Computed values

* hexagonal La2O3 (space group P-3m1), F on O's site next to a vacancy of La, charge -3, spin 1/2, on the O site with 4 La at a mean 2.39 Å, about Cs symmetry, nucleus: La with 7 O at 2.37 to 2.80 Å, 3.86 Å from the atom with the most spin: hybrid DFT (HSE06) (remark: hardly checked against measurements for such a metal; the orbital term is left out, and may be large; the isotropic part lacks core polarization) ¹³⁹La isotropic hyperfine coupling constant -10.6 MHz, anisotropic ¹³⁹La hyperfine coupling constant b (A∥ = a + 2b) 4.09 MHz